compound	space group	system	functional	remark	result
Au3Ag2	Immm, no. 71	-	PBEsol	without LO-TO splitting	maximum zone-center phonon frequency (no LO-TO splitting) 156 cm-1
BaSrTe2	R3m, no. 160	-	r2SCAN	-	m_e* 0.52 mₑ
AgHg2BSe4	I-4	+0.8% biaxial strain in the (001) plane	MACE-MPA-0 (machine-learned potential)	without LO-TO splitting	maximum zone-center phonon frequency (no LO-TO splitting) 473 cm-1
Ti4ZnC2Sb	P-6m2, no. 187	-	PET-OMat-S (machine-learned potential)	-	shear modulus (VRH average) 64.83 GPa; VRH Young's modulus 164.2 GPa; elastic tensor component C11 226.1 GPa; elastic tensor component C12 84.91 GPa; elastic tensor component C13 63.97 GPa; elastic tensor component C33 185.0 GPa
AgCuVSO3	P1, no. 1	-	PBEsol	-	enthalpy of formation -1.12 eV per atom
Rb4HgP2	R-3m	-	HISS	-	mean atomic volume 40.2 A^3/atom
BeZn3Te4	P-4m2, no. 115	(100) biaxial strain, ε = +2.4%	OFR2	-	energy relative to the unstrained structure 9.526 meV atom⁻¹; ⟨σ_∥⟩ (tension positive) 2.453 GPa
CsRbBr2	R-3m, no. 166	-	PBEsol	-	mean atomic volume 43.2 A^3/atom
SrFe2S4	I4/m, no. 87	in the unit cell of BaFe2S4	MS-PBEl	-	maximum site-projected spin moment 3.315 μB
CaLaAl2Si2	P-3m1	-	HSE06	-	enthalpy of formation -0.55 eV per atom
YNbO4	I41/amd	-	PBEsol	-	m_e* 0.99 mₑ
HfSn2O6	P-31m, no. 162	ε_[0001] = +2.4%, uniaxial	PBEsol	-	mean atomic volume 12.2 A^3/atom
lithium indium telluride	P-3m1, no. 164	at a pressure of 6 GPa	HSE06	-	lowest optical-branch frequency at the BZ center (negative for an imaginary mode) 104.4 cm-1
RbBaSb	F-43m, no. 216	-	MGGAC	-	calculated band gap 1.75 eV
NaBaAgGeSe4	I-4, no. 82	-	SevenNet-0 (machine-learned potential)	-	lowest optical-branch frequency at the BZ center (negative for an imaginary mode) 30.35 cm-1
MgCdGe2As4	I-4, no. 82	ε_[100] = +1%, uniaxial	PET-OMat-S (machine-learned potential)	-	energy relative to the unstrained structure 0.452 meV atom⁻¹; stress along the uniaxial loading direction (positive for tension) 0.536 GPa
Na3HF2	Immm, no. 71	+1.6% [001] uniaxial strain, lateral dimensions fixed	SevenNet-0 (machine-learned potential)	-	energy relative to the unstrained structure 0.641 meV atom⁻¹; stress along the uniaxial loading direction (positive for tension) 0.947 GPa
MgAs2O6	P-31m, no. 162	-	HSE06	-	enthalpy of formation -1.67 eV per atom
Cd2ScPd2	C2/m, no. 12	-	BEEF-vdW	-	enthalpy of formation -0.52 eV per atom
Na2SnGeCl6	R3, no. 146	in the unit cell of Na2SnGeBr6	PBEsol	-	nearest-neighbor distance averaged over all atoms 2.549 angstrom; average Cl-site bond length (4 nearest neighbors) 2.901 angstrom
CoAl4	R-3m, no. 166	-	HSE06	-	lowest optical-branch frequency at the BZ center (negative for an imaginary mode) 96.20 cm-1
InAl4P4Sb	R3m, no. 160	ε_[11-20] = +1.5%, uniaxial	GAM	-	energy relative to the unstrained structure 1.754 meV atom⁻¹; stress along the uniaxial loading direction (positive for tension) 1.618 GPa
HgBe5S3Se3	P3m1, no. 156	-	r2SCAN	without LO-TO splitting	maximum zone-center phonon frequency (no LO-TO splitting) 629 cm-1
CuSc3N2S2	P-4m2, no. 115	-	HISS	-	calculated E_g^dir 3.542 eV